Computed values

Task: estimate the hybrid DFT (HSE06) result for CoNi3Pt4Se16 (space group P1) (remark: doubtful: it includes the strain energy of another functional's geometry).
Answer: CoPtSe4–NiPtSe4 mixing energy (P1 endmembers as reference) -15.69 meV/atom